- the gas-phase reaction SnH3(hmds) → SnH2 + SiMe3(NHSiMe3), hmds: bis(trimethylsilyl)amido: r2SCAN-D4//PBE0-D3(BJ) (remark: not checked against measurements) activation enthalpy at 298 K (one step) 175.3 kJ/mol
- gas-phase reaction Ta(NtBu)H(NEtMe)2 → Ta(NtBu)(NEtMe) + HNEtMe: ωB97M(2)//PBE0-D3(BJ) (remark: not checked against measurements; the saddle lies below the separated products) activation enthalpy at 298 K (one step) 238.5 kJ/mol
- gas-phase reaction SiCl3(CH2CH2CH3) + cyclo[OSiH2OSiH2OSiH2] → SiCl2(CH2CH2CH3)(OSiH2OSiH2OSiH2Cl), second reactant: a molecular model of a siloxane ring of three Si; surface modeled: silica: PW6B95-D3(BJ)//ωB97X-D3(BJ) (remark: not checked against measurements; part of the path wasn't followed, so the barrier may be higher) activation enthalpy at 298 K (from separated reactants, singlet path) 106.4 kJ/mol
- gas-phase reaction In(iPr-fmd)3 + H2O → In(OH)(iPr-fmd)2 + HiPr-fmd, iPr-fmd: N,N'-diisopropylformamidinato: r2SCAN-D4//ωB97M-V (remark: not checked against measurements; the saddle lies below the separated products; the reactants first form a complex; the barrier from the reactants' complex may be much higher) activation enthalpy at 298 K (one step, from separated reactants) -47.4 kJ/mol